DFT results

According to CHGNet 0.3.0 (machine-learned potential), L12 AuCu3 (Pm-3m) has a lowest ω_opt(Γ) (< 0 if imaginary) of 85.63 cm^-1.